{"formula": "diamond cubic Si", "case": "Au substitutional complexed with a Sn substitutional (Au_Si–Sn_Si), charge 0, spin 1/2, about Cs symmetry, nucleus: Si with 3 Si at 2.32 to 2.37 Å and 1 Au at 2.40 Å, with the most spin, mean of 2 alike", "xc": "hybrid DFT (HSE06)", "integrated spin magnetization in the atom's Voronoi volume [electrons]": 0.196, "atomic s spin population ρs (PAW sphere) [electrons]": 0.011, "p-projected spin magnetization within the atom's PAW sphere [electrons]": 0.075, "d contribution to the site's PAW-sphere spin magnetisation [electrons]": 0.001}
{"formula": "4H-SiC", "sg": "P6_3mc", "case": "Be-on-Si substitution complexed with a Be-on-Si substitution (Be_Si–Be_Si), 4H polytype, charge -1, spin 1/2, on the hexagonal site of Si and the hexagonal site of Si, about C1 symmetry, nucleus: Si with 4 C at 1.87 to 1.89 Å, 1.87 Å from the atom with the most spin", "xc": "r2SCAN on HSE06 geometries", "integrated spin magnetization in the atom's Voronoi volume [electrons]": 0.002}
{"formula": "cubic GaAs", "case": "Fe interstitial (Fe_i), charge +2, spin 2, about C3v symmetry, nucleus: Ga with 4 As at 2.43 to 2.55 Å, 5.02 Å from the atom with the most spin, mean of 3 alike", "xc": "r2SCAN on HSE06 geometries", "integrated spin magnetization in the atom's Voronoi volume [electrons]": 0.022}
{"formula": "C-type Y2O3", "case": "N-on-O substitution complexed with an O vacancy (N_O–V_O), charge 0, spin 1/2, about C1 symmetry, nucleus: Y with 4 O at 2.19 to 2.38 Å and 1 N at 2.20 Å, 3.71 Å from the atom with the most spin", "xc": "r2SCAN on HSE06 geometries", "integrated spin magnetization in the atom's Voronoi volume [electrons]": 0.113}
{"formula": "monoclinic HfO2", "sg": "P2_1/c", "case": "Ti-on-Hf substitution complexed with the O self-interstitial (Ti_Hf–O_i), charge -1, spin 1/2, about C1 symmetry, nucleus: Hf with 8 O at 2.05 to 2.33 Å, 2.12 Å from the atom with the most spin", "xc": "DD-PBE0 on HSE06 geometries", "remark": "this charge is never the stable one", "integrated spin magnetization in the atom's Voronoi volume [electrons]": -0.015}
{"formula": "zinc-blende InP", "sg": "F-43m", "case": "Au on In's site, charge +1, spin 3/2, about Td symmetry, nucleus: P with 1 Au at 2.45 Å and 3 In at 2.58 Å, 2.45 Å from the atom with the most spin, mean of 4 alike", "xc": "r2SCAN on HSE06 geometries", "remark": "the ground state is unsure", "integrated spin magnetization in the atom's Voronoi volume [electrons]": 0.315}
{"formula": "low quartz (SiO2)", "case": "Ge-on-Si substitution complexed with a Hf-on-Si substitution (Ge_Si–Hf_Si), charge -1, spin 1/2, about C1 symmetry, nucleus: Si with 4 O at 1.59 to 1.64 Å, 3.08 Å from the atom with the most spin", "xc": "hybrid DFT (HSE06)", "remark": "a lower, rearranged state exists", "integrated spin magnetization in the atom's Voronoi volume [electrons]": 0.008, "atomic s spin population ρs (PAW sphere) [electrons]": 0.002, "p-projected spin magnetization within the atom's PAW sphere [electrons]": 0.004, "d contribution to the site's PAW-sphere spin magnetisation [electrons]": 0.003}
{"formula": "alpha-GaN", "case": "Al-on-Ga substitution complexed with a Fe-on-Ga substitution (Al_Ga–Fe_Ga), charge 0, spin 5/2, about C1 symmetry, nucleus: Fe with 4 N at 1.96 to 1.97 Å, part of the defect and with the most spin", "xc": "DD-PBE0 on HSE06 geometries", "integrated spin magnetization in the atom's Voronoi volume [electrons]": 4.069}
{"formula": "w-AlN", "case": "Ir-on-Al substitution (Ir_Al), charge -1, spin 3/2, about C3v symmetry, nucleus: Ir with 4 N at 2.10 to 2.14 Å, part of the defect and with the most spin", "xc": "hybrid DFT (HSE06)", "integrated spin magnetization in the atom's Voronoi volume [electrons]": 1.949, "atomic s spin population ρs (PAW sphere) [electrons]": 0.101, "p-projected spin magnetization within the atom's PAW sphere [electrons]": 0.045, "d contribution to the site's PAW-sphere spin magnetisation [electrons]": 1.628, "atomic f spin population ρf (PAW sphere) [electrons]": 0.001}
{"formula": "HfSiO4", "sg": "I41/amd", "case": "Al on Si's site next to N on O's site, charge +1, spin 1/2, about C1 symmetry, nucleus: Si with 4 O at 1.60 to 1.75 Å, 2.55 Å from the atom with the most spin", "xc": "r2SCAN on HSE06 geometries", "remark": "this charge is never the stable one", "integrated spin magnetization in the atom's Voronoi volume [electrons]": 0.009}
{"formula": "3C-GaP", "case": "Nb-on-Ga substitution (Nb_Ga), charge +1, spin 1/2, about D2d symmetry, nucleus: P with 3 Ga at 2.39 to 2.41 Å and 1 Nb at 2.42 Å, 2.42 Å from the atom with the most spin, mean of 4 alike", "xc": "hybrid DFT (HSE06)", "integrated spin magnetization in the atom's Voronoi volume [electrons]": 0.005, "atomic s spin population ρs (PAW sphere) [electrons]": -0.003, "p-projected spin magnetization within the atom's PAW sphere [electrons]": -0.019, "d contribution to the site's PAW-sphere spin magnetisation [electrons]": 0.008}
{"formula": "monoclinic ZrO2", "sg": "P2_1/c", "case": "Cr-on-Zr substitution (Cr_Zr), charge +1, spin 1/2, about C1 symmetry, nucleus: Zr with 7 O at 2.03 to 2.30 Å, 3.13 Å from the atom with the most spin", "xc": "r2SCAN on HSE06 geometries", "integrated spin magnetization in the atom's Voronoi volume [electrons]": 0.006}